BaCaAg2Sn2 [C2] by r²SCAN => mean bond length at the Ca site for 12-fold coordination 3.455 Å